Simulation summary

vacancy on a threefold site of HfO2 at a relative chemical potential Δμ(O) of −3 eV / DFT-HSE06 / thermodynamic trap depth for the first electron: 2.10 eV / lattice relaxation energy for the first electron: 1.28 eV / effective correlation energy U_eff: 0.515 eV / binding energy (BE): 0.000 eV